Simulation summary

Q: What does HISS give for a (111)-oriented In2Y6C surface (Fm-3m, no. 225) (5.6 Å thick film)?
A: The work function φ is 3.8 eV.

Q: What does TASK give for a (100)-oriented PdRhLaSbAs surface (P4/nmm, no. 129) (17.9 Å thick film)?
A: The work function φ is 3.7 eV.

Q: What does TM give for a (001)-oriented VTi surface (P4/nmm, no. 129) (6.4 Å thick film) (remark: doubtful: the cell isn't fully relaxed)?
A: The work function φ is 3.5 eV.

Q: What does DFT (PBEsol) give for a (100)-oriented film of InPd7 (~8 Å thick)?
A: The work function φ is 5.0 eV.

Q: What does DFT (r2SCAN) give for a (10-10)-oriented AuPd2Ba surface (R-3m, no. 166) (4.0 Å thick film)?
A: The work function φ is 3.2 eV.

Task: estimate the DFT (r2SCAN) result for a (100)-oriented TiTa3C4 surface (I4/mmm, no. 139) (11.0 Å thick film).
Answer: work function φ 3.5 eV

Task: estimate the HSEsol result for a (100) film of Hf2IrCo2 (about 10 Å thick (on the ordered crystal's own axes), with Fe for the outermost Co) (remark: doubtful).
Answer: work function φ 3.5 eV

Task: estimate the DFT (PBEsol) result for the (10-10) surface of Ba2CuZn (P63/mmc) (11.6 Å film) (remark: doubtful: the k-mesh, or the interpolation on it, may be too coarse).
Answer: work function φ 2.6 eV

Q: What does hybrid DFT (HSE06) give for a (100)-oriented film of Zn4PdPt (~8 Å thick, indexed on the ordered crystal's axes)?
A: The work function φ is 3.7 eV.

Q: What does hybrid DFT (HSE06) give for the (001) surface of LiLaGe2 (Pnma) (21.5 Å film) (remark: doubtful: this k-mesh is coarse for a metal)?
A: The work function φ is 3.5 eV.

Q: What does DFT (PBEsol) give for a (11-20)-oriented PdLaSi surface (P63/mmc, no. 194) (8.4 Å thick film)?
A: The work function φ is 3.8 eV.

Task: estimate the r²SCAN+SOC result for a (010)-oriented ScAsTe surface (Pnma, no. 62) (3.9 Å thick film).
Answer: work function φ 4.9 eV

Q: What does DFT-LDA give for a (10-10)-oriented AlCu2IrSc4 surface (R-3m, no. 166) (5.3 Å thick film)?
A: The work function φ is 3.1 eV.

Q: What does optB88-vdW give for a (110) film of MgYAuCu (about 7 Å thick)?
A: The work function φ is 3.6 eV.

Q: What does DFT (r2SCAN) give for a (110)-oriented ordered SrMg0.5Zn0.5 surface (P4/mmm, no. 123) (11.0 Å thick film)?
A: The work function φ is 2.6 eV.

Task: estimate the hybrid DFT (HSE06) result for a (11-20) film of Ti2SnN (about 8 Å thick (on the ordered crystal's own axes)).
Answer: work function φ 3.6 eV